When Sc$_3$TiN$_4$ (Pm$\bar{3}$m, No. 221) is calculated with r²SCAN, the electronic DOS in a window of about ±0.4 eV centered on the Fermi energy is 0.168 states/eV per atom. When WC-type molybdenum phosphide (under -0.8% of biaxial strain in the (0001) plane) is calculated with GGA-PBE, the electronic DOS in a window of about ±0.4 eV centered on the Fermi energy is 0.392 states/eV per atom. We ran rSCAN on Cu4Zn (P-6m2) (remark: doubtful) and found that its electronic DOS in a window of about ±0.4 eV centered on the Fermi energy is 0.289 states/eV per atom. We ran GGA-PBEsol on TiTaV2O8 (P2/m) and found that its electronic DOS in a window of about ±0.4 eV centered on the Fermi energy is 0.482 states/eV per atom, its degree of spin polarisation around E$_F$ is 91.02 % and its maximum site-projected spin moment is 1.316 μB. We ran GGA-PBEsol on Si replacing Ga in InGaSe$_3$ (R32, No. 155) (1 in 6) and found that its electronic DOS in a window of about ±0.4 eV centered on the Fermi energy is 0.203 states/eV per atom. When a neutral Ti-on-Al antisite (site 4 of 5) in TiMoAl10 (P312) (36-atom cell) is calculated with SCAN, the electronic DOS in a window of about ±0.4 eV centered on the Fermi energy is 0.445 states/eV per atom. When HfPt$_2$Se$_2$S$_3$Te (Cm, No. 8) is calculated with r2SCAN+rVV10 (remark: doubtful), the electronic DOS in a window of about ±0.4 eV centered on the Fermi energy is 0.152 states/eV per atom. We ran GGA-PBE on WReO$_6$ (P4/mmm, No. 123) and found that its electronic DOS in a window of about ±0.4 eV centered on the Fermi energy is 0.172 states/eV per atom. We ran r²SCAN on Si replacing Al in RhAl$_2$ (Fm$\bar{3}$m, No. 225) (1 in 16) and found that its electronic DOS in a window of about ±0.4 eV centered on the Fermi energy is 0.400 states/eV per atom. We ran WC on H replacing O in CuO (cupric oxide) (P4$_2$/mmc, No. 131) (1 in 16) and found that its electronic DOS in a window of about ±0.4 eV centered on the Fermi energy is 0.519 states/eV per atom. We ran LDA on As replacing Se (next to 2 Ga and 4 In) in ordered In$_{0.5}$Ga$_{0.5}$Se (P4/mmm, No. 123) (1 in 16) and found that its electronic DOS in a window of about ±0.4 eV centered on the Fermi energy is 0.367 states/eV per atom. When Te substituting for As (next to 4 Al) in GaAl5N3As3 (P3m1) (1 in 12) is calculated with GGA-PBE, the electronic DOS in a window of about ±0.4 eV centered on the Fermi energy is 0.095 states/eV per atom. We ran GGA-PBE on Cu replacing Pd in PdAu (R$\bar{3}$m, No. 166) (1 in 16) and found that its electronic DOS in a window of about ±0.4 eV centered on the Fermi energy is 0.624 states/eV per atom. When neutral C at an interstitial site in rhombohedral antimony (32-atom cell) is calculated with GGA-PBEsol, the electronic DOS in a window of about ±0.4 eV centered on the Fermi energy is 0.345 states/eV per atom. We ran GGA-PBE on a neutral Ta vacancy in TaPtS2Se2 (P-3m1) (24-atom cell) and found that its electronic DOS in a window of about ±0.4 eV centered on the Fermi energy is 0.326 states/eV per atom. We ran LAK on Li replacing Cu (7-fold site) in Cu$_3$Se$_2$ (Cm, No. 8) (1 in 18) and found that its electronic DOS in a window of about ±0.4 eV centered on the Fermi energy is 0.558 states/eV per atom.